Computed values

Task: estimate the ωB97X-D3(BJ) result for gaseous W(CO)4(PMe3)⁻ (doublet, anion of: tetracarbonyl(trimethylphosphine)tungsten).
Answer: shortest W-C distance (center to ligand) 1.936 Å, longest W-C distance (center to ligand) 2.023 Å, W-P distance 2.426 Å, smallest C-W-C angle 91 degrees, largest C-W-C angle 159 degrees and smallest C-W-P angle 86 degrees